Calculated properties

At the r2SCAN level, Re dissolved in Al3Nb (#139) (rich limits set by the pure elements or spontaneous vacancies, ignoring other compounds) (remark: this method missed its lab check; this route is in doubt) shows a Q (V_Al mechanism, equilibrium, Nb-rich, from the most stable site) of 2.88 eV and an activation energy for Al-vacancy-mediated diffusion at equilibrium under Al-rich conditions, referenced to the most stable site of 6.09 eV.
According to optB86b-vdW on r2SCAN geometries, Ag dissolved in Al2Au (#225) (rich limits set by the pure elements or spontaneous vacancies, ignoring other compounds) (remark: the same calculation in r2SCAN missed its lab check) has a Q (V_Al mechanism, equilibrium, Au-rich, from the most stable site) of 1.90 eV and an activation energy for Al-vacancy-mediated diffusion at equilibrium under Al-rich conditions, referenced to the most stable site of 3.53 eV.
According to r2SCAN, Ti dissolved in AlRh (#221) (rich limits set by the pure elements or spontaneous vacancies, ignoring other compounds) (remark: this method missed its lab check) has a Q (V_Al mechanism, equilibrium, Rh-rich, from the most stable site) of 2.75 eV and an activation energy for Al-vacancy-mediated diffusion at equilibrium under Al-rich conditions, referenced to the most stable site of 4.53 eV.